[r2SCAN+rVV10] SiMe2(NMe2)2 adsorbed on α-quartz SiO2(0001) with 9.7 geminal silanols per nm², coverage 0.70 per nm², intact: shortest hydrogen bond (O-H···N, from the surface's H to the acceptor) = 1.44 Å, largest change in Si-N bond length on adsorption = 0.073 Å, largest change in C-N bond length on adsorption = 0.025 Å, largest change in Si-C bond length on adsorption = -0.017 Å
[r2SCAN+rVV10] SiH3(OH) adsorbed on the hydroxylated (0001) surface of α-Al2O3, with 15.3 bridging OH groups per nm², coverage 0.73 per nm², intact: shortest hydrogen bond (O-H···O, from the adsorbate's H to the acceptor) = 1.53 Å, largest change in O-H bond length on adsorption = 0.057 Å, largest change in Si-O bond length on adsorption = -0.012 Å, largest change in Si-H bond length on adsorption = 0.008 Å
[r2SCAN+rVV10] Cr(CO)6 on hydroxylated anatase TiO2(001) with 4.7 terminal OH per nm², coverage 0.78 per nm², intact (remark: the real surface's reconstruction is left out): shortest hydrogen bond (O-H···O, from the surface's H to the acceptor) = 2.19 Å, largest change in Cr-C bond length on adsorption = 0.011 Å
[r2SCAN+rVV10] SiH(NMe2)3 adsorbed on β-Si3N4(0001) with 6.0 OH and 6.0 NH per nm², coverage 0.67 per nm², intact (remark: the surface is metastable, as it has a lower form): shortest hydrogen bond (O-H···N, from the surface's H to the acceptor) = 1.55 Å, largest change in Si-N bond length on adsorption = 0.062 Å, largest change in C-N bond length on adsorption = 0.027 Å, largest change in C-H bond length on adsorption = -0.011 Å
[r2SCAN+rVV10] H2S on TiN(111) with θ(O) = 1 ML in the next N lattice positions and θ(H) = 1/3 ML on top of the O, coverage 1.08 per nm², intact (remark: an idealized termination): shortest hydrogen bond (S-H···O, from the adsorbate's H to the acceptor) = 2.17 Å, largest change in S-H bond length on adsorption = 0.010 Å
[r2SCAN+rVV10] COS adsorbed on Si(100)-(2×1), with one OH and one H on each dimer, and every OH on the same side of the row, coverage 0.85 per nm², intact (remark: at best metastable, as a reacted form is lower in r2SCAN+rVV10): shortest hydrogen bond (O-H···O, from the surface's H to the acceptor) = 2.15 Å, largest change in S-C bond length on adsorption = -0.004 Å, largest change in C-O bond length on adsorption = 0.003 Å
[r2SCAN+rVV10] HNMe2 adsorbed on GaN(0001), with OH on three in four of the top Ga atoms and H2O on the rest, coverage 0.95 per nm², intact (remark: the slab has an unscreened polarization field; the surface is metastable, as it has a lower form; at best metastable, as a reacted form is lower in r2SCAN+rVV10): shortest hydrogen bond (O-H···N, from the surface's H to the acceptor) = 1.67 Å, largest change in C-H bond length on adsorption = -0.014 Å
[r2SCAN+rVV10] HF adsorbed on fluorinated wurtzite ZnO(10-10), with 11.9 F per nm², coverage 0.75 per nm², intact (remark: the surface is metastable, as it has a lower form; at best metastable, as a reacted form is lower in r2SCAN+rVV10): shortest hydrogen bond (F-H···F, from the adsorbate's H to the acceptor) = 1.53 Å, largest change in F-H bond length on adsorption = 0.045 Å